DFT results

the dissociation of adsorbed Mo(CO)5 into adsorbed Mo(CO)4 and CO on the Si-terminated Mo3Si(110) surface was studied in RPBE//rev-vdW-DF2 (remark: a bond is so stretched that an adsorbate may be little more than its pieces; the saddle is mainly another motion than the bond's breaking), where its activation barrier from the adsorbed reactant equals 0.05 eV.

P42/nmc tetragonal Hf0.5Zr0.5O2 containing 3.12% aluminum and 3.12% tantalum on the metal sites (stress-free, one quasi-random Hf15Zr15AlTaO64 cell) was studied in HSE06 hybrid DFT (remark: not checked against measurements; the tetragonal cell is distorted, and is tetragonal only on average), where its shortest edge of the pseudocubic cell equals 5.063 Å, its middle edge of the pseudocubic cell equals 5.070 Å and its longest edge of the pseudocubic cell equals 5.207 Å.

the reaction Mo(CO)6* → Mo(CO)5* + CO* on Mo(110) precovered with 11.4 O per nm² (1.75 nm² cell) was studied in harmonic transition-state theory on RPBE//rev-vdW-DF2 (remark: the layer has a lower arrangement that the search missed; the layer rearranges into a higher form than its reference, and a lower one may exist; may be too fast, as any rise to the separated fragments isn't counted), where its log10 of the reaction probability per collision from the gas (300 °C, if the layer doesn't block it) equals -27.0.

the gas-phase reaction ZnMe(NiPr2) → ZnMe(NHiPr) + propene was studied in transition-state theory on CCSD(T)//PBE0-D3(BJ) (remark: not checked against measurements), where its log10 of the high-pressure rate constant in s⁻¹ (200 °C) equals -15.4, its log10 of the high-pressure rate constant in s⁻¹ (300 °C) equals -10.4 and its log10 of the high-pressure rate constant in s⁻¹ (400 °C) equals -6.9.

wurtzite GaN doped with 33.3% Y on the cation sites ((0001) film at +3% biaxial strain, one quasi-random Ga32Y16N48 cell) was studied in DFT (PBEsol) (remark: not checked against measurements), where its longitudinal sound speed along c at open circuit equals 6.28 km/s.

Within ωB97X-D3(BJ), gaseous Sb(vinyl)Cl2⁺ (doublet, cation of: dichloro(vinyl)antimony) is found to have a Hirshfeld charge on the Sb atom of 0.73 e, a Hirshfeld charge on the vinyl ligand of 0.23 e, a Hirshfeld charge on each Cl atom of 0.02 e, a Hirshfeld spin population on the Sb atom of 0.50, a Hirshfeld spin population on the vinyl ligand of 0.25 and a Hirshfeld spin population on each Cl atom of 0.13.

Within r2SCAN meta-GGA, an In atom (bonded to 5 O at 2.07 to 2.27 Å) in reduced-density amorphous InGaZnO4 (ρ = 5.53 g cm⁻³) (defect-free, quenched sample 8) (remark: such values missed their lab check, which had only other elements; a learned potential made the glass) is found to have a quadrupole coupling C_Q of ¹¹⁵In of 168 MHz and a field-gradient asymmetry η of 0.76.

H3PO4-induced Si–N scission of Si(OSiH3)(NH2)2-NHSiH3 (SiON cluster model) in water (3 further explicit waters, etchant at 1 mol/L, associative path) was studied in ωB97M-V/SMD//B3LYP-D4 (remark: this method missed its lab check; the change with temperature is unreliable; probably overstates the barrier, as another protonated group would leave first; ωB97M-V's Si-N barriers are far below those from measured etch rates), where its Gibbs energy barrier at 80 °C (largest rise from the reactants or any minimum reached first) equals 46.2 kJ/mol, its log10 of the Eyring rate per bond in s⁻¹ (80 °C, 1 mol/L of etchant) equals 6.0, its Gibbs energy barrier at 160 °C (largest rise from the reactants or any minimum reached first) equals 49.3 kJ/mol and its log10 of the Eyring rate per bond in s⁻¹ (160 °C, 1 mol/L of etchant) equals 7.0.

Within HSE06 ΔSCF on r2SCAN+rVV10 geometries, a surface O atom (bonded to 3 Hf, and to Hf of the adsorbate; 1.1 Å below the adsorbate-free surface's top heavy atom) beside intact adsorbed HfCl4 on hydroxylated monoclinic HfO2(-111), with 2.3 terminal OH and 2.3 bridging OH per nm² (coverage 0.76 per nm²) (remark: its lab check passed, but had no case like this; partly dissociated, with a bond stretched by over 18%; at best metastable, as a reacted form is lower; a bond of the surface opens) is found to have a core-level O 1s binding energy (from the vacuum level of the adsorbate-free surface, calibrated to one measured line) of 535.27 eV and a core-level O 1s binding-energy shift (relative to the substrate's own line) of 0.07 eV.

A recoiling Al atom in Al2O3 (corundum structure, bonded to 6 O, 190-atom cell at 0 K, kicked along [0.57 0.43 -1 -0.31], 3° from pointing at a bonded neighbour, on a line that passes 0.1 Å from the O atom 1.9 Å ahead, one trajectory after a recoil of 39.1 eV) was studied in HSE06 on r2SCAN geometries (remark: not checked against measurements), where its potential energy over the perfect crystal's (at the trajectory's highest frame) equals 26.76 eV.

Within r2SCAN+rVV10, MoO2Cl2 adsorbed on a full inhibitor layer of trimethoxy(propyl)silane (bound by Si(nPr)(OMe)3 + H* → SiC5H13O2* + CH4O; 1.8 per nm²) on TiN(111) terminated by a full O overlayer where the next N plane would sit, with one H per three O (1.62 nm² cell) (remark: the adsorbed precursor is ionized, so this holds only at about one per cell) is found to have a shortest distance from the molecule's O to an inhibitor's H of 2.26 Å, a height of the precursor's Mo above the undisturbed layer's top heavy atom of -1.3 Å and a net Bader charge of the adsorbed molecule of -0.50 e.

An In atom (bonded to 5 O; to 6 O without the defect; 2.41 Å from the defect) at an O vacancy holding one H (charge +1; as H on metal; the missing O was bonded to 2 In and 2 Zn; nearest metals Zn at 2.0 Å, In at 2.1 Å, In at 2.4 Å, Zn at 2.6 Å and Zn at 3.1 Å) in amorphous oxide with a metal composition of In:Ga:Zn = 3:1:1 was studied in r2SCAN meta-GGA (remark: such values missed their lab check, which had only other elements; a learned potential made the glass), where its quadrupole coupling C_Q of ¹¹⁵In equals 297 MHz and its field-gradient asymmetry η equals 0.47.

Within PBEsol ΔSCF on HSE06 geometries, an In atom (bonded to 5 O at 2.09 to 2.21 Å; 2.5 Å from the defect's centre; 3.7 Å into the amorphous InGaZnO4 from the interface) at interstitial H (charge +1; 5.8 Å into the amorphous InGaZnO4 from the interface) in a stack of bilayer of a-HfO2 on top of a-InGaZnO4 (remark: atoms' shifts narrowly missed their lab check; one small model of the interface; includes a wider rearrangement of the stack) is found to have a core-level In 3d binding-energy shift (relative to the same atom without the defect) of 0.31 eV, an initial-state part of the In 3d shift (relative to the same atom without the defect) of 0.28 eV and a final-state (screening) part of the In 3d shift (relative to the same atom without the defect) of 0.03 eV.

gaseous SiCl3(NHtBu) (name: (tert-butylamino)trichlorosilane) was studied in ωB97M-V without VV10//ωB97X-D3(BJ), where its dipole moment equals 2.87 D.

Within r2SCAN+rVV10, the etch step F2(g) → F (on a further Si) + F (on its neighbour Si and the site's own Ge), with the surface's Si-Ge (the named bond) parted (the first reaction of F2 near the Ge-Si back bond of (*Si)2(*SiF)GeF; Ge in place of the reacting Si atom) on mono-F-terminated Si(100)-(2×1) (one F bonded to each dimer atom) (1.18 nm² cell) (remark: not checked against measurements) is found to have an adsorption energy before reaction (negative if bound) of -0.22 eV and a reaction energy (from the separated reactants to the product) of -5.61 eV.

Within harmonic transition-state theory on optB88-vdW//rev-vdW-DF2, the reaction CO* → C* + O* on Ir(111) precovered with 3.9 CH per nm² (1.03 nm² cell) (remark: the same calculation in rev-vdW-DF2 missed its lab check on clean surfaces' barriers) is found to have a log10 of the forward rate constant in s⁻¹ (200 °C) of -24.8, a log10 of the forward rate constant in s⁻¹ (300 °C) of -18.4, a log10 of the forward rate constant in s⁻¹ (400 °C) of -13.9, a log10 of the backward rate constant in s⁻¹ (300 °C, per site at unit coverages) of -2.0 and a log10 of the reaction probability per collision from the gas (300 °C, if the layer doesn't block it) of -17.7.

Within scalar-relativistic r2SCAN, a neutral H atom interacting with a neutral Br atom in vacuum (lowest electronic state found, classical scattering by the repulsive part of the potential, H striking Br at rest, by laboratory energy) (remark: not checked against measurements) is found to have a nuclear stopping cross section (at 101 eV) of 2.29 eV Å², a nuclear stopping cross section (at 304 eV) of 3.02 eV Å², a nuclear stopping cross section (at 1013 eV) of 3.51 eV Å² and a nuclear stopping cross section (at 3038 eV) of 3.36 eV Å².

The reaction Si-C + NH3 → Si-NH2 + H-C of one molecule with one Si-C bond in a-SiOC (9 at.% C, H-free, Si42C10O64 supercell) (at one 2.05 Å bond picked for a low transition state, with the attacked Si bonded to 2 O and 2 C, and the leaving C to 4 Si at angles of 100°, 101° and 113° to the bond) was studied in PBE0-D3(BJ) on r2SCAN+rVV10 geometries (remark: not checked against measurements; the glass is a bond-switching model), where its energy of the molecule beside the bond before it reacts (relative to the free gas and the empty glass) equals -0.68 eV.

Within r2SCAN meta-GGA, non-polar orthorhombic (Pbcn) HfO2 with Zr on 75% of the cation sites, with the dopants filling adjacent cation planes in turn, normal to the polar phase's a axis (stress-free, Zr24Hf8O64 cell) (remark: not checked against measurements) is found to have an energy relative to the polar Pca21 phase of 59.9 meV per formula unit.

The reaction O-Hf(NEtMe)3* + MeNH2 → O-Hf(NHMe)(NEtMe)2* + HNEtMe (co-reactant's ligand exchange; following O-H* + Hf(NEtMe)4 → O-Hf(NEtMe)3* + HNEtMe; the grafted Hf is bonded to one O and one OH of the surface) on alpha-cristobalite SiO2 (101) surface, single silanol coverage 4.9 /nm² (1.63 nm² cell) was studied in RPBE//r2SCAN+rVV10 (remark: not checked against measurements; includes a rearrangement after desorption; other bonds change too), where its desorption energy of the gaseous product equals -1.23 eV.

The reaction RuO4 → RuO3* + O* at a full inhibitor layer of HCOOH (bound by HCOOH → CHO2* + ½ H2; 7.6 per nm²) on Ru (0001), bare (1.57 nm² cell, gas at 10 Pa) was studied in transition-state theory on r2SCAN+rVV10 (remark: not checked against measurements; from a constrained structure, not a true saddle; other bonds change too; the top may be a constrained point on the way into the layer; with estimated vibrations), where its log10 of the prefactor of the reaction from the adsorbed state in s⁻¹ (250 °C) equals 13.2 and its log10 of the rate constant of the reaction from the adsorbed state in s⁻¹ (250 °C) equals 2.8.

Within B3LYP-D4/C-PCM, the first transition state in the aqueous cleavage of the Si-N bond of Si(NH2)3-NHSi(NH2)3 (a cluster model of silicon nitride) by water (3 further explicit waters, in pure water, associative path; at this point: Si-O forms) is found to have a Si-N distance (bond to the leaving group) of 1.714 Å, a magnitude of the imaginary frequency of 150 cm-1, a Si-O distance (forming bond) of 2.470 Å and an angle between the forming bond and the bond to the leaving group of 80 degrees.

Within r2SCAN meta-GGA, a Ga atom (neighbours O at 1.82, 1.83, 1.91 and 1.99 Å; nearest metal Zn at 2.89 Å; 2.32 Å from the defect) at an O vacancy (charge +2; the missing O was bonded to 2 In, 1 Ga and 1 Zn; nearest metals In at 2.0 Å, Zn at 2.3 Å, Ga at 2.3 Å, In at 2.7 Å and In at 3.4 Å) in amorphous oxide with a metal composition of In:Ga:Zn = 4:2:3 (remark: such values missed their lab check; a learned potential made the glass; the structure isn't a minimum in HSE06) is found to have a quadrupole coupling C_Q of ⁷¹Ga of -26.8 MHz and a field-gradient asymmetry η of 0.59.

Within ωB97M-V//ωB97X-D3(BJ), gaseous Ir(CO)(NH3) (name: ammine(carbonyl)iridium) (remark: not checked against measurements) is found to have a vertical ionization energy of 7.45 eV and an adiabatic ionization energy of 7.36 eV.